{"compound": "orthorhombic Hg2CdS3", "space_group": "Cmc21, orthorhombic", "system": "(110) surface, HgCdS2-terminated, with Hg2S2 beneath, from the bulk band edges", "method": "r2SCAN+rVV10", "ionization energy [eV]": 5.77}
{"compound": "tetragonal GeVO4", "space_group": "I41md, tetragonal", "system": "(310) surface, terminated by 2 O, with 2 O, GeV and 2 O beneath, from the bulk band edges", "method": "r2SCAN+U", "ionization energy [eV]": 7.15}